First-principles data

According to DFT (r2SCAN), Rb2TeSeS4 (P1) (+2.4% uniaxial strain along [001]) has an E_strained − E_unstrained of 0.686 meV/atom and a tension-positive uniaxial stress of 0.276 GPa.
At the rigid-ion Morse (force field) level, Mg₄Zn₃O₇ (No. 160) ((112̄0) plane strained biaxially by -4.5%) shows an E_strained − E_unstrained of 46.57 meV/atom and an average in-plane stress (σxx + σyy)/2 (tensile > 0) of -18.92 GPa.
At the DFT (PBEsol) level, Ga2Te5 (I4/m) (+3.38% shear strain between [001] and [100]) shows an E_strained − E_unstrained of 1.929 meV/atom and a τ_shear of 0.612 GPa.
According to DFT (PBEsol), B₇N₄P₃ (No. 119) (uniaxially strained by +2% along [100]) has an E_strained − E_unstrained of 4.993 meV/atom and a tension-positive uniaxial stress of 9.938 GPa.
At the CHGNet 0.3.0+D3(BJ) (machine-learned potential) level, beta-Li₃N (No. 194) (sheared by +4.5% between the [112̄0] and [11̄00] axes) shows an E_strained − E_unstrained of 1.752 meV/atom and a τ_shear of 1.565 GPa.
At the MACE-MPA-0 (machine-learned potential) level, Ti2Zr2O (P4/mmm) (-0.8% biaxial strain in the (110) plane) shows an E_strained − E_unstrained of 1.579 meV/atom and an average in-plane stress (σxx + σyy)/2 (tensile > 0) of -1.906 GPa.
At the DFT (r2SCAN) level, PbCdSTe (No. 160) ((0001) plane strained biaxially by -3%) shows an E_strained − E_unstrained of 14.69 meV/atom and an average in-plane stress (σxx + σyy)/2 (tensile > 0) of -2.879 GPa.
At the PET-OMat-S (machine-learned potential) level, MnCuCo₄Sn₂ (No. 123) ((001) plane strained biaxially by -0.75%) shows an E_strained − E_unstrained of 0.230 meV/atom and an average in-plane stress (σxx + σyy)/2 (tensile > 0) of -0.350 GPa.
At the PET-MAD-S 1.6+D3(BJ) (machine-learned potential) level, kawazulite (Bi₂Te₂Se) (uniaxially strained by +4.5% along [112̄0]) shows an E_strained − E_unstrained of 8.200 meV/atom and a tension-positive uniaxial stress of 1.740 GPa.
According to DFT (r2SCAN), In3Ga2As5 (C2) (+2.4% biaxial strain in the (100) plane) has an E_strained − E_unstrained of 9.191 meV/atom and an average in-plane stress (σxx + σyy)/2 (tensile > 0) of 2.323 GPa.
At the BEEF-vdW level, Y₂Ni₄AlSi₃ (No. 115) ((001) plane strained biaxially by +1.6%) shows an E_strained − E_unstrained of 3.833 meV/atom and an average in-plane stress (σxx + σyy)/2 (tensile > 0) of 2.615 GPa.
According to PET-OMat-S (machine-learned potential), Mn₂Ga₅ (No. 127) (ε_biax = -4.5% in the (001) plane, all other strains zero) has an E_strained − E_unstrained of 56.92 meV/atom and an average in-plane stress (σxx + σyy)/2 (tensile > 0) of -15.04 GPa.
According to PET-OMat-S (machine-learned potential), AgZn₅ (No. 65) ((001) plane strained biaxially by -1.2%) has an E_strained − E_unstrained of 0.508 meV/atom and an average in-plane stress (σxx + σyy)/2 (tensile > 0) of -0.499 GPa.
At the rSCAN level, Cs₂NaScCl₆ double perovskite (No. 225) ((001) plane strained biaxially by +1%) shows an E_strained − E_unstrained of 0.182 meV/atom and an average in-plane stress (σxx + σyy)/2 (tensile > 0) of 0.499 GPa.
At the DFT (r2SCAN) level, BaMg2Si2O7 (C2/c) (-2% uniaxial strain along [100]) shows an E_strained − E_unstrained of 1.294 meV/atom and a tension-positive uniaxial stress of -1.605 GPa.
At the mBEEF level, Ba₂ZrS₂Te₂ (No. 139) (uniaxially strained by +3% along [001]) shows an E_strained − E_unstrained of 4.332 meV/atom and a tension-positive uniaxial stress of 1.439 GPa.
At the DFT (PBEsol) level, WGeO₄ (No. 52) ((001) plane strained biaxially by +2%) shows an E_strained − E_unstrained of 5.308 meV/atom and an average in-plane stress (σxx + σyy)/2 (tensile > 0) of 3.369 GPa.
At the WC level, a 2D sheet of WS₂ (under an in-plane biaxial strain of +1%) shows an E_strained − E_unstrained of 3.146 meV/atom and a mean normal membrane stress (tension positive) of 1.715 N/m.
According to PET-OMat-S (machine-learned potential), La₅InSe₄ (No. 87) (uniaxially strained by -1% along [110]) has an E_strained − E_unstrained of 0.562 meV/atom and a tension-positive uniaxial stress of -0.609 GPa.
According to SevenNet-l3i5 (machine-learned potential), MnCoNi₆ (No. 25) (uniaxially strained by +1.5% along [001]) has an E_strained − E_unstrained of 1.751 meV/atom and a tension-positive uniaxial stress of 3.398 GPa.
According to DFT (PBEsol), LaRu₂FeO₆ (No. 146) ((0001) plane strained biaxially by -2.4%) (remark: doubtful) has an E_strained − E_unstrained of 9.108 meV/atom and an average in-plane stress (σxx + σyy)/2 (tensile > 0) of -5.293 GPa.
According to SevenNet-l3i5 (machine-learned potential), Ge₂Te₅ (No. 12) (sheared by +1.8% between the [100] and [010] axes) has an E_strained − E_unstrained of 0.205 meV/atom and a τ_shear of 0.112 GPa.
According to PET-OMat-S (machine-learned potential), Cu2In2Te3S (C2) (+2.4% uniaxial strain along [001]) has an E_strained − E_unstrained of 1.707 meV/atom and a tension-positive uniaxial stress of 0.831 GPa.
At the PET-OMAD-S (machine-learned potential) level, Hf3Ta3Si4 (Amm2) (+2% uniaxial strain along [100]) shows an E_strained − E_unstrained of 3.124 meV/atom and a tension-positive uniaxial stress of 2.822 GPa.